Calculated properties

GeSi2 (space group P-3m1) by PET-MAD-S 1.6 (machine-learned potential) -> V/N 21.0 Å³ per atom
Sr6SnPbO2 (space group Fm-3m) by WC -> V/N 26.7 Å³ per atom
Ga2BAl3N6 (space group P31m) by GGA-PBEsol -> V/N 9.9 Å³ per atom
Al2NP (space group R3m) by PET-OMat-S (machine-learned potential) -> V/N 15.2 Å³ per atom
ordered HgS0.5Te0.5 (space group Pmn21) by GGA-PBEsol -> V/N 29.8 Å³ per atom
K2CdSiSe4 (space group I-4) by GGA-PBE -> V/N 31.2 Å³ per atom
KPtS6I (space group P312) by PET-MAD-S 1.6 (machine-learned potential) -> V/N 28.1 Å³ per atom
Ni2Cu3 (space group C2/m) by EAM (force field) -> V/N 11.5 Å³ per atom
In2GaSc2AlN6 (space group Cm) by PET-OMAD-S (machine-learned potential) -> V/N 13.4 Å³ per atom
ZrTiO4 (space group I41/a) by CHGNet 0.3.0+D3(BJ) (machine-learned potential) -> V/N 10.9 Å³ per atom
CoCrFeO4 (space group Imma) by SevenNet-0 (machine-learned potential) (remark: not the ground state) -> V/N 11.0 Å³ per atom
NiCuAl3 (space group P3m1) by GGA-PBEsol -> V/N 14.0 Å³ per atom
W2MoSi6 (space group C222) by PET-OMAD-S (machine-learned potential) -> V/N 13.3 Å³ per atom
SnGeSi4O12 (space group C2) by SevenNet-l3i5 (machine-learned potential) -> V/N 14.2 Å³ per atom
TaWN2 (space group P-6m2) by PET-OMat-S (machine-learned potential) -> V/N 10.7 Å³ per atom
Co4CuAg3 (space group P-6m2) by DFT-LDA -> V/N 12.6 Å³ per atom